DFT results

According to GGA-PBEsol, NaAuRe2O8 (No. 82) (1.5 GPa) has a volume of 13 Å^3/atom.